Simulation summary

Crystal & Symmetry & Case & Functional & Remark & Result \\
\hline
Zr(NEtMe)4 adsorbed on fluorinated β-Ga2O3(010), with 2.9 terminal F and 8.7 bridging F per nm² & - & coverage 0.49 per nm², intact & r2SCAN+rVV10 & not checked against measurements; the surface is metastable, as it has a lower form; a bond of the surface opens & E_slab+ads − E_slab − E_ads,free -3.67 eV \\
Si substituting for Ti at the (113) twin boundary in C54 TiSi2 & - & 2.79 solute atoms per nm², with a the shortest axis and c the longest & r²SCAN & - & minimum Si-Si internuclear distance 2.51 angstrom; minimum Si-Ti distance 2.64 angstrom; Bader charge on the silicon solute -0.28 e; increase in normal expansion over the pure, solute-free grain boundary -0.04 angstrom \\
ZnInGaO4 (IGZO) & R3m & Na dopant on a Ga site, ordered structure, -2 charge state & r²SCAN & - & Na off-centering distance d_off 0.08 angstrom \\
a-In-Zn-O (cation ratio In:Zn = 1:3) & - & Zn atom (bonded to 4 O at 1.94 to 1.99 Å), quenched sample no. 3, free of defects & HSE06 on r2SCAN geometries & such values missed their lab check; a learned potential made the glass; the sign means little, as η is near 1 & ⁶⁷Zn quadrupole coupling C_Q (eQV_zz/h) 14.4 MHz \\
the gas-phase reaction AsH2(iBu) → AsH + isobutane & - & - & CCSD(T)//PBE0-D3(BJ) & not checked against measurements & reaction enthalpy at 298 K 119.7 kJ/mol \\
a-Si3N4 with 4.3 NH2/nm² and 4.3 NH/nm² & - & reaction WF6 → WF5* + F* at a full inhibitor layer of acetylacetone (enol) (bound by Hacac + NH2* → C5H7O2* + NH3; 3.4 per nm²), slab cell with a surface area of 1.16 nm² & r2SCAN+rVV10 & not checked against measurements; from a constrained structure, not a true saddle; its edge-sharing tetrahedra may be unusually reactive; one patch of a glass that a learned potential made; the slab has a lower form & apparent activation energy relative to the separated reactants 1.05 eV; activation energy Ea referenced to the adsorbed state 1.39 eV; shift of the transition-state energy by the inhibitor, inhibited less uninhibited surface, each at its best site 1.59 eV \\
bare NiAl(110) & - & C atom (bonded to 3 H and C) of intact adsorbed BuSH, coverage 1.08 per nm² & RPBE ΔSCF on r2SCAN+rVV10 geometries & not checked against measurements; the hole is probably overscreened in this small cell & core-level C 1s binding-energy shift (relative to C bonded to 3 H and C in gaseous BuSH, after adding the adsorbate-free surface's work function) -0.92 eV \\
the aqueous cleavage of the Si-O bond of Si(OH)3-OAs(OH)2 (a cluster model of arsenic-doped oxide) by OH⁻ & - & 3 further explicit waters, etchant at 1 mol/L, associative path & ωB97M-V/C-PCM//B3LYP-D4 & this method missed its lab check & free energy of the pre-reaction complex with respect to the isolated reactants at 25 °C -33.9 kJ/mol; free energy of TS1 (Si–O formation with H transfer) relative to the isolated reactants at 25 °C 8.5 kJ/mol; ΔG of the adduct intermediate with respect to the separate reactants at 25 °C -7.4 kJ/mol; ΔG of TS2 vs. separated reactants (Si–O cleavage, 25 °C) 5.6 kJ/mol; Gibbs energy ΔG of the post-reactive complex relative to the reactants at infinite separation (25 °C) -25.0 kJ/mol \\
monoclinic hafnium(IV) oxide & P21/c & Os dopant on a Hf site, spin-polarized, total moment 2 μB at charge state +2 and 3 μB at charge state +1 & r²SCAN & a lower electronic state was found; the carrier changes its orbital on the way; such barriers missed their lab check, and real ones can be far lower & Eb (Marcus), electron capture, q = +2 1.05 eV \\
F-terminated wurtzite ZnO(10-10) with 11.9 F/nm² & - & reaction Zn* + F* + Ga(NMe2)3(g) → Zn(NMe2)* + GaF(NMe2)2(g) at a top Zn atom (originally bonded to 4 F and 1 O), A = 1.34 nm² per surface cell & HSE06-D3(BJ)//r2SCAN+rVV10 & not checked against measurements; the surface is metastable, as it has a lower form & reaction energy of ligand uptake -0.63 eV \\
Tl–Pb pair (neutral atoms, isolated) & - & lowest electronic state obtained, classical binary collision, repulsive part of the potential only, energy in the centre-of-mass frame & scalar-relativistic LDA & not checked against measurements & σm at 100 eV 6.26 Å²; σm at 300 eV 4.22 Å²; σm at 1000 eV 2.51 Å²; σm at 3000 eV 1.44 Å² \\
Pca21-phase Hf0.5Zr0.5O2 doped with 3.12% Al and 3.12% Sc (cation-site basis) and containing 1.56% compensating O vacancies (O-site basis) & - & fully relaxed Hf15Zr15AlScO63 supercell, one special quasi-random structure & HSE & not checked against measurements & ⟨ε∞⟩ 4.46 \\
monoclinic zirconium(IV) oxide & - & Co dopant on a Zr site, spin-polarized, total moment 5 μB at charge state 0 and 4 μB at charge state -1 & DD-r2SCAN + one-dimensional multiphonon theory with HSE06 coupling & the host also self-traps holes; from an extrapolated curve; near or past the s-wave limit, so it only shows fast capture; such values missed their lab check badly, and real capture can be far faster & hole capture cross-section σp at 300 K via direct multiphonon emission, defect charge q = -1 before capture 6.6e-13 cm² \\
NiSi & Pnma & Na on Si's site & PBEsol on r2SCAN geometries & not checked against measurements & dissolution energy of Na with elemental bulk Na and Si as reference states 2.47 eV \\
the gas-phase dissociation Fe(chd)(CO)2 → Fe(CO)2 + chd & - & chd: 1,3-cyclohexadiene & ωB97M-V//ωB97X-D3(BJ) & not checked against measurements; a ground state's spin is unsure & bond dissociation energy D_0 1.74 eV \\
zinc-blende carborundum & - & K dopant on a C site & r²SCAN & - & nearest-neighbor K-Si distance (charge state 0) 2.68 angstrom; Δr(K) from the lattice site, q = 0 0.04 angstrom \\
reaction Si(CH3)2(N(C(CH3)(NCH(CH3)2))(CH(CH3)2))* → Si(CH3)(N(C(CH3)(NCH(CH3)2))(CH(CH3)2))* + CH3* on Cu(111) & - & - & harmonic transition-state theory on RPBE//rev-vdW-DF2 & a lower path, on which other bonds change too, may exist; the barrier may be too low, as DFT didn't follow the whole path & 200 °C forward rate constant, log10(k/s⁻¹) -6.0; 300 °C forward rate constant, log10(k/s⁻¹) -2.7; 400 °C forward rate constant, log10(k/s⁻¹) -0.3; log10 of the site-normalized backward rate constant in s⁻¹ at unit coverages, 300 °C 2.7 \\
gas-phase reaction ZrCl4(PMe3) → ZrCl4 + PMe3 & - & - & ωB97M-V//PBE0-D3(BJ) & not checked against measurements & bond-breaking enthalpy at 298 K 97.3 kJ/mol; ΔrG (298 K, 1 bar) 51 kJ/mol; ΔrG (500 K, 1 bar) 16 kJ/mol; ΔrG (700 K, 1 bar) -17 kJ/mol \\
gas-phase ion-pair formation e⁻ + ZnMe(CH2Ph) → Zn(CH2Ph)⁺ + CH3⁻ + e⁻ & - & - & PBE0-D3(BJ)//ωB97X-D3(BJ) & not checked against measurements & thermochemical threshold Eth(0 K) 9.70 eV \\
the reaction NH* + O* → OH* + N* on Al-terminated Al3Ta(110) & - & - & RPBE//rev-vdW-DF2 & - & activation barrier from reactants adsorbed at infinite separation 1.12 eV \\
proton bound to O at the 180° domain wall on (100) in tetragonal PbTiO3 & - & biaxially clamped to SrTiO3 along a and b, defect charge state +1, located at (0.5, 0.5, 0) of the paraelectric parent cell, periodic wall area 65 Å² per defect, wall moved without bending & LDA on r2SCAN+rVV10 geometries & not checked against measurements; may not be converged with the cell's length & Eb of the pristine domain wall (same wall area) 0.360 eV \\
Ni2Hf3Si3 & Cmcm & relaxed using the r2SCAN functional, a the shortest axis and c the longest & r2SCAN + Boltzmann transport with a constant mean free path & this method missed its lab check & weak-field ordinary Hall coefficient at 295 K with the magnetic field along the a axis -1.01 ×10⁻¹⁰ m³/C; low-field Hall coefficient R0 for H ∥ b at T = 295 K 1.75 ×10⁻¹⁰ m³/C; initial slope dρ_H/dB of the ordinary Hall resistivity at 295 K for B ∥ c (negative if electron-like) 6.44 ×10⁻¹⁰ m³/C; directionally averaged low-field Hall coefficient R0 at T = 295 K 2.40 ×10⁻¹⁰ m³/C \\
adsorbed iron cluster of 3 atoms on single-layer WSe2 & - & energetically preferred 3D or upright adsorption geometry & r2SCAN+rVV10 & - & closest Fe···Fe contact within the cluster 2.25 angstrom; shortest interatomic distance to Se in the surface 2.28 angstrom; net atomic charge summed over the cluster, Bader method 0.68 e; Hirshfeld net spin population N↑ − N↓ of the cluster 8.4 Bohr magnetons; cluster/support interaction energy with the isolated cluster kept at its adsorbed geometry (positive for attraction) 1.86 eV \\
polar orthorhombic (Pca21) HfO2 with Ti on 6.25% of the cation sites & - & (001) film at +2% biaxial strain, one quasi-random Hf30Ti2O64 cell & GGA-PBEsol & not checked against measurements & ⟨ε^S⟩, static relative permittivity 27.2; static relative permittivity εr along the film normal at constant strain 27.4; ⟨ε∞⟩ 5.25; εa at fixed strain (static, long axis) 22.8; static dielectric tensor component ε22 at constant strain 31.4; ε33^S (static, polar axis c) 27.4 \\